DFT results

Task: estimate the DFT-PBEsol result for Zr$_4$PbGe (space group Imma).
Answer: bulk modulus 113 GPa

Q: What does DFT-PBEsol give for BaSrRh₄Ge₂As₂ (space group No. 38)?
A: The bulk modulus is 73 GPa.

Q: What does PET-OMAD-S (machine-learned potential) give for Sn$_2$Ge$_3$ (space group R3m)?
A: The bulk modulus is 52 GPa.

Q: What does DFT-PBEsol give for HfSnGe$_2$O$_8$ (space group Cm)?
A: The bulk modulus is 176 GPa.

Task: estimate the PET-OMAD-S (machine-learned potential) result for Ba$_2$AuO$_2$Br (space group R$\bar{3}$m).
Answer: bulk modulus 44 GPa

Q: What does SevenNet-0 (machine-learned potential) give for Mg$_2$La$_2$Ag$_3$AuIn$_2$ (space group C2)?
A: The bulk modulus is 57 GPa.

Q: What does DFT-PBEsol give for AlGa$_3$SnAs$_2$Se (space group Cm)?
A: The bulk modulus is 57 GPa.

Task: estimate the PET-OMAD-S (machine-learned potential) result for LiLuRuH6 (space group F-43m).
Answer: bulk modulus 72 GPa